Calculated properties

compound & system & method & remark & result \\
\hline
bare Ru(0001) slab & reaction Hf(NMe2)4 → C8H23HfN4* + H* (by C-H scission; Hf(NMe2)4 = tetrakis(dimethylamido)hafnium) at a full inhibitor layer of hexamethyldisilazane (bound by SiMe3(NHSiMe3) → Si2C6H18N* + ½ H2; 1.9 per nm²), less one molecule per cell,, 1.57 nm² cell & optB88-vdW//r2SCAN+rVV10 & not checked against measurements; other bonds change too & ΔE$_{TS}$ (vs. separated reactants) -1.32 eV; change in transition-state energy on inhibition, inhibited minus uninhibited, most favourable site on each surface 1.41 eV; reaction energy before product desorption, relative to the separated reactants -2.13 eV \\
bare non-crystalline InGaZnO$_{4}$ & surface O atom (bonded to Ga and In, and to Zn of the adsorbate; 0.1 Å below the adsorbate-free surface's top heavy atom) beside intact adsorbed ZnCl2, coverage 0.86 per nm² & r2SCAN on r2SCAN+rVV10 geometries & one small patch, and a learned potential made the glass & net Bader charge of the oxygen atom in the ground state -1.23 e; final-state partial charge on O from Bader analysis, including the charge of the core hole -0.76 e \\
amorphous Si$_{40}$O$_{40}$N$_{18}$C$_{10}$H$_{14}$ cell representing SiOCN with 11 at.% H & reaction Si-O + NH3 → Si-NH2 + H-O of one molecule with one Si-O bond, at one 1.62 Å bond picked as typical, with the attacked Si bonded to 3 O and 1 N, and the leaving O to 2 Si at an angle of 120° to the bond & r2SCAN+rVV10 & barely checked against measurements; the glass is a bond-switching model; probably about 0.2 eV too low, to judge by coupled cluster on molecules; the attacked bond doesn't fully break & relative TS energy ΔE$_{TS}$ (w.r.t. the gas-phase reactant and guest-free glass) 2.48 eV; activation barrier ΔE‡ referenced to the molecule's most stable precursor state at the bond 3.09 eV \\
hydroxyl-terminated α-Al$_{2}$O$_{3}$(0001) at a bridging OH coverage of 15.3 nm⁻² & O atom (in C13H17HfO; bonded to C and Hf; accepting an H bond from O) of the adsorbed product of the step O-H* + Hf(MeCp)2Me(OMe) → O-Hf(MeCp)2(OMe)* + CH4, coverage 0.73 per nm² & r2SCAN on r2SCAN+rVV10 geometries & the product may have lower forms & net Bader charge of the oxygen atom in the ground state -1.24 e; final-state partial charge on O from Bader analysis, including the charge of the core hole -0.72 e; number of electrons gained by the adsorbate on core-hole formation from Bader analysis, which overestimates the charge transfer 0.15 \\
amorphous mixed oxide of indium, gallium and zinc in the atomic proportions 3:1:2 & Zn atom (neighbours O at 1.87, 1.97, 1.98 and 2.01 Å; nearest metal Zn at 2.85 Å), defect-free, quenched sample 5 & r2SCAN ΔSCF & not checked against measurements; a learned potential made the glass & Zn 2p chemical shift in binding energy, referenced to the average of all Zn sites in the defect-free film 0.01 eV \\
densified a-SiO$_{2}$ & one Cl2 molecule & transition-state theory on rev-vdW-DF2 on r2SCAN+rVV10 geometries & not checked against measurements; the glass is a bond-switching model; for the intact gas, which may also react with the glass; uncertain by an order of magnitude or more; a real film may be far more permeable; in some cells a lower path may be missing & lg P at 25 °C (permeability P in mol/(m·s·Pa), dilute permeant, median over 5 cells) -74.3; lg P at 200 °C (permeability P in mol/(m·s·Pa), dilute permeant, median over 5 cells) -53.0; lg P at 400 °C (permeability P in mol/(m·s·Pa), dilute permeant, median over 5 cells) -42.1; lg P at 900 °C (permeability P in mol/(m·s·Pa), dilute permeant, median over 5 cells) -31.1 \\
Al$_{2}$O$_{3}$ layer on the (0001) surface of GaN & O atom (bonded to 3 Al at 1.70 to 1.88 Å; 5.0 Å from the defect's centre; 5.1 Å into the amorphous Al2O3 from the interface at the Ga face (0001) of GaN) at an O vacancy (charge 0; 3.6 Å into the amorphous Al2O3 from the interface at the Ga face (0001) of GaN) in a stack & HSE06 ΔSCF & atoms' shifts narrowly missed their lab check; one small model of the interface; the glass has partly ordered & change in the same atom's O 1s binding energy on introducing the defect 0.01 eV \\
polar orthorhombic (Pca21) Hf0.5Zr0.5O2 with Mg on 3.12% of the cation sites and compensating vacancies on 1.56% of the O sites & clamped to the polar phase's (111) plane at +1% biaxial strain, in its own lowest orientation, one quasi-random Zr16Hf15MgO63 cell & HSE06 on r2SCAN+rVV10 geometries & not checked against measurements & top of the occupied states relative to that of the polar orthorhombic Pca2_1 film, anion-aligned 0.00 eV; conduction-band-minimum shift from the polar Pca21 film's value, anion-aligned 0.00 eV \\
reactant complex of the gas-phase ligand exchange Ir(acac)(CO)2 + BCl3 → IrCl(CO)2 + BCl2OC(CH3)(CHC(CH3)(O)) & singlet; acac: acetylacetonate & ωB97X-D3(BJ) & - & entropy change from the isolated reactants at 298 K and 1 bar -172.9 J/(mol K); sum of Hirshfeld atomic charges Σq over the fragment from reactant 1 0.38 e \\
SiI$_{2}$N(CH$_{3}$)$_{2}$ surface species on an WSi$_{2}$(112) slab (tetragonal, Si-terminated) & - & rev-vdW-DF2 & - & longest silicon-iodine bond length in the adsorbate 2.65 Å \\
reaction 3 Mo(PF3)6(g) + SiH3CH3(g) → Mo3Si(s) + 18 PF3(g) + H2(g) + CH4(g) & - & ωB97M-V with measured sublimation enthalpies and rev-vdW-DF2's formation energy of the solid & this method missed its lab check & 298 K reaction enthalpy 5.10 eV \\
neutral loss of NH$_{2}$ on electron ionization of gaseous SnH(NH$_{2}$)$_{3}$ (products: SnH(NH$_{2}$)$_{2}$⁺ + NH$_{2}$ + 2 e⁻) & - & ωB97M-V//ωB97X-D3(BJ) & not checked against measurements & reaction threshold energy from thermochemistry at 0 K 9.77 eV \\
freestanding (001)-oriented HfO$_{2}$ thin film 8 cation layers thick, cut from the ferroelectric orthorhombic Pca2_1 phase & polar axis c, with 2 × (O replaced by 2 F) on each face per 26 Å² cell, faces named by its polarization as cut & one-shot HSE06 on r2SCAN+rVV10 orbitals and geometries & not checked against measurements; the film left that phase as it relaxed, and what it became depends on the search; the k-mesh can miss a band edge & ionization energy at the positive polar face 8.50 eV; ionisation energy at the polarisation's negative face 8.50 eV; electron affinity E$_{vac}$ − E$_{C}$ on the side with positive bound polarization charge 2.68 eV; electron affinity (negative polarization face) 2.68 eV; calculated energy band gap (counting any surface states) 5.82 eV \\
O⁺ fragment ion production via e⁻ + Mo(O)H$_{2}$ → MoH$_{2}$ + O⁺ + 2e⁻ in the gas phase & - & ωB97M-V//ωB97X-D3(BJ) & not checked against measurements & reaction threshold energy from thermochemistry at 0 K 20.13 eV \\
the reaction AlH2(N(CH3)3)* → AlH2* + N(CH3)3* on Al/Rh-terminated RhAl(110) & - & optB88-vdW//rev-vdW-DF2 & this method puts whole depositions too far uphill & reaction energy relative to isolated adsorbed species, without coadsorbate interactions 0.20 eV \\
cyclo[C(CH2CH3)CH2CH2CH2CH2] adsorbed on Ni/Si-terminated NiSi(111) & - & optB88-vdW//rev-vdW-DF2 & the same calculation in rev-vdW-DF2 missed its lab check & E$_{form}$ using CH$_{4}$ gas and H$_{2}$ gas as references 3.94 eV \\
bare (001) surface of C54-TiSi$_{2}$ & N atom (bonded to 2 H and N) of intact adsorbed N2H4, coverage 0.64 per nm² & r2SCAN+rVV10 & the thin slab distorts; the surface is metastable, as it has a lower form & N–H bond length 1.02 Å; length of the N–N bond 1.47 Å; vertical offset Δz from the highest non-H atom of the pre-adsorption surface 3.0 Å \\
rhombohedral (R3m) InGaZnO$_{4}$ in which 6.25% of the Zn is replaced by Zr ([Zr] = 7.7×10²⁰ cm⁻³) & crystal with Ga and Zn in separate layers, periodic array of neutral dopants, at the undoped r2SCAN lattice, no spin-orbit coupling & LAK on r2SCAN geometries & not checked against measurements & doped-to-undoped band velocity ratio at the Fermi surface, corrected for supercell band folding 0.99; spectral weight of the band crossing E$_{F}$ after unfolding 98 %; Zr character of the band at the Fermi surface 0.5 %; replaced-atom character of the undoped band at the Fermi surface 0.5 % \\
atomic O on the ferromagnetic Ni(111) surface & 2.1 O atoms/nm², most stable site & RPBE on rescaled rev-vdW-DF2 geometries & the same calculation in rev-vdW-DF2 missed its lab check on pure metals & adsorption energy E$_{ad}$ of oxygen with μ_O = E(H$_{2}$O) − E(H$_{2}$) (gas-phase molecules, E$_{ad}$ < 0 exothermic) 0.27 eV \\
V_O in a-In-Ga-O (In:Ga = 1:2) & mean over 6 sites with 3 Ga around the O site, Fermi level at the conduction band minimum, against ½O2 & HSE06 hybrid DFT & a learned potential made the glass; not checked against measurements & E$_{form}$, charge state +2 3.68 eV \\
P-doped SnO$_{2}$ (P42/mnm, 6.25% of Sn sites substituted, 1.7×10²¹ cm⁻³) & periodic array of neutral dopants, at the undoped r2SCAN lattice, site symmetry mmm & r2SCAN meta-GGA & not checked against measurements & interatomic distance from P averaged over its first nearest neighbors (1NN) 1.790 Å; smallest interatomic separation between P and its nearest neighbors (NN) 1.785 Å; largest first-shell P–neighbor separation 1.799 Å; P displacement from the substitutional site 0.00 Å; average nearest-neighbor distance of the replaced atom in the undoped crystal 2.064 Å \\
the gas-phase dissociative ionization e⁻ + PdMe2 → PdMe⁺ + CH3 + 2 e⁻ & - & B2GP-PLYP-D3(BJ)//ωB97X-D3(BJ) & not checked against measurements & reaction threshold energy from thermochemistry at 0 K 10.12 eV \\
the gas-phase dissociative electron attachment e⁻ + FeO(OH) → Fe(OH)⁻ + O & - & B2GP-PLYP-D3(BJ)//ωB97X-D3(BJ) & not checked against measurements; a ground state's spin is unsure & reaction threshold energy from thermochemistry at 0 K 3.36 eV \\
SiO$_{2}$ film on the Si(110) substrate & O atom (bonded to 2 Si at 1.62 to 1.64 Å with an angle of 135°; 3.3 Å from the defect's centre; 0.5 Å into the amorphous SiO2 from the interface) at a Si dangling bond (backed by three Si, a centre of the Pb family) (charge +1; 1.3 Å into the Si from the interface) in a stack & HSE06 ΔSCF & atoms' shifts narrowly missed their lab check; one small model of the interface & change in the same atom's O 1s binding energy on introducing the defect 0.46 eV \\